manganese vanadium cobalt germanide Mn2VCo6Ge3 (Immm)
functional: r2SCAN
mean distance from V to its 8 nearest neighbours: 2.440 Å

Nb-Zr-V compound Nb16ZrV (C2/m)
functional: r2SCAN
mean distance from V to its 8 nearest neighbours: 2.839 Å
mean distance from Zr to its 8 nearest neighbours: 2.896 Å

Ta-V-Nb compound TaV5Nb (P-1)
functional: r2SCAN
mean distance from V to its 8 nearest neighbours: 2.659 Å